Computed values

formula	space group	case	functional	result
orthorhombic TiSiGe	Fdd2, orthorhombic	+3% [100] uniaxial strain	PBEsol	calculated energy gap 0.00 eV
laitakarite (Bi₄Se₃)	-	ε = +2.4% along [112̄0], all other strain components zero	r²SCAN+D3(BJ)	mean NN distance 2.948 Å; shortest bond length from Bi to its first coordination sphere 2.884 Å; maximum distance from Bi to its first-shell neighbors 3.108 Å
SrMg2Hg6	Immm	+2.4% biaxial strain in the (001) plane	optB88-vdW	average DOS within approximately ±0.2 eV of the Fermi level 0.329 states/eV per atom
rhombohedral Li₂MgCdN₂	R3m, rhombohedral	fixed Li₂MgZnN₂ cell	PBEsol+SOC	calculated Eg (direct) 0.957 eV
monoclinic C₃H₈ClNO₄	P2₁/c, monoclinic	pressurized to 3 GPa	r²SCAN+D3(BJ)	electron effective mass m* 1.36 m0
monoclinic TiNb₃SSe₇	Pm, monoclinic	-	r²SCAN+D3(BJ)	ρ_calc 5.745 g cm⁻³; mean NN distance 2.558 Å; lattice parameter a 5.981 Å; b 3.446 Å; unit-cell edge length c 12.78 Å; lattice angle β of the conventional cell 90.31 °
trigonal PbCd₂Se₂Te	P3m1, trigonal	fixed PbMg₂Se₂Te cell	rMS-RPBEl	average DOS within approximately ±0.2 eV of the Fermi level 0.075 states/eV per atom
monoclinic InAl₃P₂SbAs	Cm, monoclinic	(100) in-plane biaxial strain of +2%	PET-MAD-S 1.6+D3(BJ) (machine-learned potential)	ΔE vs. the undeformed cell 8.332 meV atom⁻¹; average in-plane stress (tensile positive) 2.728 GPa